First-principles data

* AuCuZn₄ (C2/m, #12): r2SCAN dimensionless electron–phonon coupling λ_el-ph 0.372, electronic mean free path ℓ at 300 K 16.27 nm
* Zn (C2/m, #12): r2SCAN dimensionless electron–phonon coupling λ_el-ph 0.594, electronic mean free path ℓ at 300 K 13.39 nm [measured: Zn (hcp, P63/mmc): electron–phonon coupling constant = 0.38]
* CoMgSb (F-43m, #216): r2SCAN dimensionless electron–phonon coupling λ_el-ph 0.366, electronic mean free path ℓ at 300 K 6.796 nm
* HfZrO (P3m1), +2.4% shear strain between [0001] and [1-100]: r2SCAN dimensionless electron–phonon coupling λ_el-ph 0.351, electronic mean free path ℓ at 300 K 7.830 nm